Compound	Case	Functional	Remark	Isotropic hyperfine interaction constant of the ¹⁷O nucleus [MHz]	Smallest-magnitude principal component of the oxygen-17 hyperfine interaction [MHz]	¹⁷O hyperfine tensor eigenvalue of second-largest magnitude [MHz]	Principal value of A(¹⁷O) with the largest magnitude [MHz]
amorphous InGaZnO4 of low density (4.75 g/cm³)	O atom (neighbours Zn at 1.96 Å (which has 3 O), Zn at 2.03 Å (4 O), In at 2.18 Å (6 O), In at 2.37 Å (4 O); 3.49 Å from the defect) at an O vacancy (charge +1; the missing O was bonded to 3 In; nearest metals In at 2.0 Å, In at 2.3 Å, In at 2.4 Å, Ga at 3.3 Å and Ga at 3.7 Å)	HSE06 on r2SCAN geometries	not checked against measurements; a learned potential made the glass; this form is never the stable one in HSE06	-65.9	-52.3	-52.5	-92.9